Calculated properties

monoclinic MnMgCl$_4$ (space group #13) | r2SCAN+U+rVV10 | density: 2.72 g/cm³ | energy above competing phases: 1 meV/atom
Ti3Co (space group Cmcm) | PBE | volume: 15.5 Å³ per atom
hexagonal PbBrCl (space group #189) | r2SCAN+rVV10 | formation energy: -1.26 eV per atom
NaCu4TeSe3 (space group P-6m2) | r2SCAN | density: 5.76 g/cm³ | energy above competing phases: 64 meV/atom | cohesive energy: 3.25 eV/atom | states at Fermi level: 0.29 per eV per atom
dhcp FeH | r2SCAN | density: 6.92 g/cm³ | energy above competing phases: 71 meV/atom | cohesive energy: 3.43 eV/atom | states at Fermi level: 0.48 per eV per atom
tetragonal Al$_3$BN$_4$ (space group #121) | r2SCAN | formation energy: -1.36 eV per atom
NaCuGa2Te4 (space group I-4) | HSEsol | magnetic moment: 0.00 μB per atom
trigonal FeMnNiF$_6$ (space group #149) | r2SCAN+U | magnetic moment: 0.78 μB per atom